{"compound": "reaction Ir(CH2CHCHCH2)(Cp)* + O* → Ir(cyclo[CCHCHCHCH])(CH2CHCHCH2)* + OH* on Ir(211)", "method": "harmonic transition-state theory on r²SCAN+rVV10//rev-vdW-DF2", "remark": "the same calculation in rev-vdW-DF2 missed its lab check on barriers; the barrier may be far too high, as the path may not begin at the reactant's lowest pose", "common logarithm of the rate constant of the forward reaction in s⁻¹ per site, at 200 °C and unit coverages": -2.2, "common logarithm of the rate constant of the forward reaction in s⁻¹ per site, at 300 °C and unit coverages": 0.5, "common logarithm of the rate constant of the forward reaction in s⁻¹ per site, at 400 °C and unit coverages": 2.4, "300 °C reverse rate constant per site at unit coverages, log10(k/s⁻¹)": -14.8}